DFT results

Q: What does PBEsol give for SnGeSi2O8 (Imm2) (-1% biaxial strain in the (010) plane)?
A: The longest center-to-vertex distance in the O coordination polyhedron is 2.006 Å and the lattice strain perpendicular to the (010) planes is 0.342 %.

Task: estimate the HSEsol result for a 2D sheet of BiSbS3.
Answer: calculated smallest valence-to-conduction band gap at the same k-point 1.417 eV

Task: estimate the LDA result for monoclinic Ta3VO10 (Pm).
Answer: cell volume per atom 13.0 Å3/atom

Task: estimate the PBEsol result for rhombohedral SrAl2SnO6 (R32).
Answer: calculated bandgap energy 0.72 eV